Computed values

hydroxylated (-111) surface of monoclinic ZrO2 with 4.5 bridging OH groups per nm², surface Zr atom (bonded to 6 O, and to N of the adsorbate; 1.5 Å below the adsorbate-free surface's top heavy atom) beside the adsorbed product of the step O-Zr(NMe2)3* + H2O → O-Zr(NMe2)2(OH)* + HNMe2 (earlier: Zr(NMe2)4 binds at O-H and loses NMe2 as HNMe2), coverage 0.75 × 10¹⁴ cm⁻²
functional: HSE06 ΔSCF on r²SCAN+rVV10 geometries
remark: its lab check passed, but had no case like this; its calibration, in a metal, may not carry over; the product may have lower forms; less sure for a transition metal in a compound
binding energy Eb of the zirconium 3d5/2 level with respect to the vacuum level of the surface without adsorbates (calibrated to one measured line): 186.05 eV